compound & space group & case & method & remark & surface energy γ [J m⁻²] \\
\hline
orthorhombic Ba2ZnSe3 & Pnma & (001) surface & r²SCAN+rVV10 & - & 0.56 \\
tetragonal TlAuS2 & I-42d & (211) surface & r²SCAN+rVV10 & perhaps lowered by a distortion & 0.25 \\
rhombohedral Sn2Ge3Te5 & R3m & (10-14) surface & r²SCAN+rVV10 & - & 0.43 \\
tetragonal ZnGa2SnAs4 & I-4 & (110) surface & r2SCAN & may be polar & 0.73 \\
orthorhombic TiCuGe & Pnma & (001) surface & r²SCAN+rVV10 & - & 2.04 \\
cubic FeHfTe & F-43m & (211) surface, NSP calculation & r2SCAN & may be polar & 1.82 \\
orthorhombic MgInSbSe & Pmn2_1 & (100) surface & r²SCAN+rVV10 & - & 0.58 \\
rhombohedral ScAlF6 & R-3 & (11-20) surface & r2SCAN & - & 0.95 \\